Formula, Space group, Case, Functional, Result, experimental value
SiGe, "Imm2, #44", "Bi_Ge defect (next to 4 Si), 1 in 16", r²SCAN, lattice parameter along the a axis 7.907 Å; lattice parameter b 7.903 Å; cell length c 11.15 Å; avg. dopant–NN distance (4 neighbors) 2.643 Å; relative change in mean atomic volume 2.126 %, -
cubic magnesium germanide, -, "vanadium on the Mg site, 1 in 32", r²SCAN, calculated maximum bandgap in the neighbourhood of the Fermi energy 0.205 eV, "undoped Mg2Ge (cubic, Fm-3m): band gap = 0.55 eV"